r²SCAN+rVV10 predicts that the etch step (*N)2(*NH)Si(OCH3) + HF(g) → (*N)2SiF(OCH3)···*NH2 (HF adding across the Si-N back bond (to *NH)) on NH₂/NH-terminated β-Si₃N₄(0001) (6.0 NH₂/nm², 6.0 NH/nm²) (lateral cell size: 1.50 nm²) (remark: not checked against measurements) has an energy of adsorption before reaction (negative = favourable) of -0.77 eV, an energy of reaction (infinitely separated reactants to product) of 0.31 eV and an energy of reaction from isolated reactants to product at the most favorable site sampled of 0.20 eV.
rev-vdW-DF2 predicts that deposition of solid Mo from gaseous MoO₂Cl₂ and H₂ by MoO₂Cl₂ + 3 H₂ → Mo + 2 HCl + 2 H₂O, with all other species gaseous (remark: this method missed its lab check, putting depositions too far uphill) has a reaction energy without zero-point or thermal corrections of 0.51 eV, a ΔG_rxn (200 °C, each gas at 1 bar) of 0.72 eV, a ΔG_rxn (300 °C, each gas at 1 bar) of 0.69 eV and a ΔG_rxn (400 °C, each gas at 1 bar) of 0.66 eV.
TASK predicts that oxygen vacancy near the a-SiO₂/a-InGaZnO₄ interface (a-SiO₂ side, 4.3 Å from interface 2, site with 2 Si nearest neighbors) (remark: one site in one model; a metastable level in HSE06; not converged with the cell's size; the same calculation in HSE06 missed its lab check) has a trap energy ET − EV for the +1/0 transition, with respect to the a-InGaZnO₄ valence band of 0.14 eV.
HSE06-D3//r²SCAN+rVV10 gives hexafluorobutadiene adsorbed on bare anatase TiO2(101) (not dissociated, surface concentration 0.86E14 cm-2) (remark: not checked against measurements; at best metastable, as a reacted form is lower in r2SCAN+rVV10) an adsorption energy, defined as E(adsorbate/surface) − E(surface) − E(free adsorbate) of -0.72 eV.
r²SCAN+rVV10 predicts that the reaction SiMe2(tBu)(NMe2) → SiMe2(tBu)* + NMe2* (SiMe2(tBu)(NMe2) = (tert-butyl)(dimethylamino)dimethylsilane) on bare (100) face of TiN (1.16 nm² periodic slab model) (remark: this method missed its lab check on barriers) has a transition-state energy relative to the adsorbed state of 1.64 eV and a transition-state energy relative to the separated reactants of 0.55 eV.
a collision-limit estimate on ωB97M(2)//PBE0-D3(BJ) gives the gas-phase reaction Co(CO)2(NO)(PEt3) → Co(CO)(NO)(PEt3) + CO (remark: not checked against measurements; the functionals disagree widely; far from the other functionals) a log10 of the upper-bound first-order rate constant (s⁻¹) in the high-pressure limit at 200 °C of -14.5, a log10 of the upper-bound first-order rate constant (s⁻¹) in the high-pressure limit at 300 °C of -8.7 and a log10 of the upper-bound first-order rate constant (s⁻¹) in the high-pressure limit at 400 °C of -4.6.
ωB97X-D3(BJ) gives the gas-phase protolysis Sc(N(CH3)2)3 + HCl → Sc(N(CH3)2)2Cl + HN(CH3)2 a ΔS_rxn at 298 K and 1 bar of 29.2 J/(mol K) and a ΔZPE of reaction of 16.4 kJ mol⁻¹.
HSE06-D3(BJ)//r²SCAN+rVV10 gives aniline adsorbed on H-terminated 4H-SiC(0001) (one H per surface Si atom) (0.98 nm² periodic slab model) (remark: not checked against measurements; on the hexagonally stacked one of this polytype's two terraces) an energy of molecular adsorption, with negative values meaning bound of -0.58 eV.